MgSbO3 (R3)
functional: strained cells' levels (r2SCAN, without spin-orbit coupling)
deformation potential Ξ of the conduction band: 3.9 eV

potassium zirconium telluride (K2ZrTe3) (P2_1/c, monoclinic)
functional: strained cells' levels (r2SCAN, without spin-orbit coupling)
deformation potential Ξ of the conduction band: 1.6 eV

magnesium cadmium sulfide (MgCd2S3) (Cmc2_1, orthorhombic)
functional: strained cells' levels (r2SCAN, without spin-orbit coupling)
deformation potential Ξ of the conduction band: 3.5 eV

NaSrP (P-62m), temperature: 300, bands: hse06, carriers: electrons, doping: 19
functional: strained cells' levels (r2SCAN, without spin-orbit coupling)
deformation potential Ξ of the conduction band: 2.6 eV

Zn2InPN4 (Pmn21)
functional: strained cells' levels (r2SCAN, without spin-orbit coupling)
deformation potential Ξ of the conduction band: 5.7 eV

Rb2Te3 (Pnma)
functional: strained cells' levels (r2SCAN, without spin-orbit coupling)
deformation potential Ξ of the conduction band: 1.7 eV

lithium bismuth palladium oxide (LiBiPd2O4) (P4/nmm, tetragonal)
functional: strained cells' levels (r2SCAN, without spin-orbit coupling)
deformation potential Ξ of the conduction band: 0.3 eV

tripotassium arsenide (K3As) (P6_3/mmc, hexagonal)
functional: strained cells' levels (r2SCAN, without spin-orbit coupling)
deformation potential Ξ of the conduction band: 0.5 eV